| Crystal | Symmetry | Theory | Result |
|---|---|---|---|
| LuRu₂Sb (lutetium ruthenium antimonide) | Fm3̄m | DFT (r2SCAN) | calculated E_g 0.00 eV |
| VSe (vanadium selenide) | R3̄m | r2SCAN+rVV10 | highest magnetic moment on any atom 2.53 Bohr magnetons; volume magnetization μ_0M 0.00 T; E(lowest non-FM order) − E(FM) -138 meV per magnetic atom |